Simulation summary

[r2SCAN+D3(BJ)-ATM] In8N3As5 (space group I-4m2), neutral As vacancy (site 1 of 2), 32-atom cell, from the pure elements: formation energy = 1.53 eV
[HSE06] Y2FeAl4Ge2 (space group I4/mmm), neutral missing yttrium atom, relative to the pure elements, supercell of 36 atoms (remark: doubtful: it includes the strain energy of another functional's geometry): formation energy = 3.95 eV
[MACE-MPA-0 (machine-learned potential)] Ta7NbN4 (space group P3m1), neutral Ta vacancy (site 5 of 7), 48-atom cell, from the pure elements: formation energy = 2.63 eV
[GGA-PBEsol] Sr6PtBi2 (space group P-62m), neutral Sr vacancy (11-fold site), 27-atom cell, from the pure elements: formation energy = 1.19 eV
[mBEEF] Y3AuZn2 (space group P4/mmm), neutral Au vacancy, 24-atom cell, from the pure elements (remark: doubtful: it includes the strain energy of another functional's geometry): formation energy = 2.58 eV
[MS1] Ga6NP3As2 (space group Pm), neutral antisite gallium on the phosphorus sublattice (site 3 of 3), relative to the pure elements, supercell of 24 atoms (remark: doubtful: it includes the strain energy of another functional's geometry): formation energy = 2.06 eV
[HSE06] ordered Zr0.5Ti0.5Zn2 (space group F-43m), neutral antisite titanium on the zirconium sublattice, relative to the pure elements, supercell of 24 atoms (remark: doubtful: it includes the strain energy of another functional's geometry): formation energy = 0.34 eV
[SevenNet-l3i5 (machine-learned potential)] Sr2Pd3AlSi4 (space group P-4m2), neutral antisite silicon on the palladium sublattice (5-fold site), relative to the pure elements, supercell of 30 atoms: formation energy = 0.85 eV